DFT results

Compound & Space group & Case & Theory & Remark & Result \\
\hline
Ag$_{2}$ZnPbSe$_{4}$ & I-4, tetragonal & on the lattice of Ag2ZnPbS4 & r2SCAN meta-GGA & - & frequency of the lowest Γ-point optical mode (negative values denote imaginary frequencies) -40.24 cm-1 \\
ordered In$_{0.5}$Ga$_{0.5}$P$_{0.75}$As$_{0.25}$ & R3m, rhombohedral & - & r2SCAN meta-GGA & without LO-TO splitting & maximum zone-center phonon frequency (no LO-TO splitting) 366 cm-1 \\
Sr3Ga2SnPb & Imm2 & on the lattice of Sr3Ga2SnGe & r2SCAN meta-GGA & without LO-TO splitting & maximum zone-center phonon frequency (no LO-TO splitting) 272 cm-1 \\
ordered InTe$_{0.25}$Se$_{0.5}$S$_{0.25}$ & Cm, monoclinic & -4.5% biaxial strain in the (100) plane & r2SCAN+D3(BJ) & - & energy relative to the unstrained structure 34.78 meV/atom; average of the two in-plane principal stresses (tension taken as positive) -4.331 GPa \\
Mo$_{4}$N$_{3}$ & I4/mmm, tetragonal & - & r2SCAN+SOC & - & average volume per atom 11.0 Å^3/atom \\
BaCaIr2Ge6 & Amm2 & at 9 GPa & GGA-PBEsol & - & D(E) averaged from about 0.2 eV below to about 0.2 eV above E$_{F}$ 0.346 states/eV per atom \\
KCaYF$_{6}$ & P-6, hexagonal & - & r2SCAN meta-GGA & without LO-TO splitting & maximum zone-center phonon frequency (no LO-TO splitting) 426 cm-1 \\
Co$_{4}$PtAl$_{5}$ & P4/mmm, tetragonal & - & MACE-MPA-0 (machine-learned potential) & without LO-TO splitting & maximum zone-center phonon frequency (no LO-TO splitting) 362 cm-1 \\
calcite-type magnesium carbonate & - & - & GLLB-SC & - & directional harmonic mean hole mass ⟨1/m$_{h}$*⟩⁻¹ 3.451 m₀ \\
LaMn$_{2}$AlGaGe & P4mm, tetragonal & - & GGA-PBEsol & - & D(E) averaged from about 0.2 eV below to about 0.2 eV above E$_{F}$ 0.759 states/eV per atom; spin polarization near the Fermi level -54.50 %; largest single-site spin moment (m$_{max}$) 0.924 μB \\
CoRh2Pt & I-4m2 & - & DFT-LDA & - & calculated band gap 0.00 eV \\
TaCr$_{2}$S$_{6}$ & C2/m, monoclinic & - & rVV10 & - & bulk modulus K 45 GPa \\